Simulation summary

DFT-LDA run on tetragonal Ti4CO [I4_1md] finished: density of states within about 0.4 eV of the Fermi level = 0.541 states/eV per atom
HSE run on NbWCo6 [P-6m2] finished: density of states within about 0.4 eV of the Fermi level = 0.521 states/eV per atom